DFT results

At the r²SCAN ΔSCF level, a Ga atom (with a share of the trapped electrons; neighbours O at 1.85, 1.96 and 2.06 Å; nearest metal Zn at 2.41 Å; 1.71 Å from the defect) at an O vacancy (charge 0; the missing O was bonded to 2 Ga and 1 Zn; nearest metals Ga at 1.7 Å, Ga at 1.8 Å, Zn at 1.9 Å, Zn at 2.9 Å and Zn at 3.6 Å) in low-density amorphous InGaZnO₄ (5.24 g/cm³) (remark: not checked against measurements; a learned potential made the glass) shows a ΔBE(Ga 2p) relative to the Ga mean in the defect-free film of -0.45 eV.